First-principles data

r2SCAN meta-GGA run on monoclinic hafnium oxide, W_Hf-C_O, ground-state structure at each charge state q (remark: the supercell may bias an open shell's anisotropy; not checked against measurements) finished: ∂E^f/∂ε_biax, (001) plane, tensile ε > 0, q = -1, E_F = VBM = 16 meV/%, linear coefficient of E_f(ε) for uniaxial stress in the [100] direction, ε > 0 in tension, charge state -1, ε_F at the VBM = -52 meV/%